First-principles data

| Crystal | Symmetry | Case | Method | Result |
|---|---|---|---|---|
| NiPtO3 | R-3 | - | r²SCAN+U | enthalpy of formation -0.92 eV/atom |
| rubidium peroxide (Rb2O2) | Immm | - | r2SCAN | V/N 22.1 Å3/atom |
| Sc3SeS3 | I4132 | start: PBEsol | G0W0 from PBEsol | τe at 2 eV (G₀W₀, PBEsol starting point) 1.5 fs; PBEsol+G₀W₀ inelastic mean free path (IMFP) of 2 eV electrons 0.2 nm; PBEsol+G₀W₀ inelastic mean free path (IMFP) of 5 eV electrons 0.8 nm |
| SnSi | F-43m | - | r²SCAN+rVV10 | enthalpy of formation 0.15 eV/atom |